{"compound": "excess bromine atom in a-WSi2", "system": "averaged over supercells, no ZPE correction", "method": "r2SCAN", "remark": "not checked against measurements; a site's energy may be too low, if the glass itself settled; a most stable site has a host atom moved to another place, and a lower one may have been missed; leaves out a cell with no converged saddle; for H in metallic glasses such barriers are mostly above the measured ones; a learned potential made the glass", "activation energy of diffusion [eV]": 3.77}
{"compound": "an extra S atom in amorphous MoN", "system": "mean over cells, without zero-point energy", "method": "r2SCAN", "remark": "not checked against measurements; a most stable site has a host atom moved to another place, and a lower one may have been missed; an unconverged hop may be higher; leaves out a cell with no converged saddle; for H in metallic glasses such barriers are mostly above the measured ones; a learned potential made the glass", "activation energy of diffusion [eV]": 3.95}